First-principles data

formula  space group  functional  result
Mg2FeTaO6  No. 11  r2SCAN+U  splitting between the top valence band and the next same-spin band 0.00 eV
Rb2Ba2NpO6  No. 12  r2SCAN  splitting between the top valence band and the next same-spin band 0.84 eV; E_VBM − E_VBM(opposite spin) 0.80 eV
RbBeVSe3  No. 63  r2SCAN  splitting between the top valence band and the next same-spin band 0.00 eV
MnGe13Si17P  No. 6  r2SCAN  splitting between the top valence band and the next same-spin band 0.00 eV